Simulation summary

Formula	Space group	System	Method	Remark	Electron effective mass [m_e]
YSc2AlN4	Cm	-	GGA-PBEsol	doubtful: the gap is so narrow that the bands may be inverted	0.25
CuNCO	Cm	-	TASK	doubtful	1.81
C6H3Cl2NO2	P21/m	at 4 GPa	SOGGA	-	1.89
Li4Sr4As3P	Pm	external pressure of 1 GPa	GGA-PBEsol	-	0.50
ScTeCl	Pmmn	-	optPBE-vdW	-	1.84
tetragonal strontium stannate	-	external pressure of 3 GPa	r²SCAN	-	0.31
Mg4CdHgSe6	P1	-	BLYP+D3	-	0.17
CsKTeSe	P3m1	+2.4% uniaxial strain along [11-20], other dimensions held	WC	-	0.37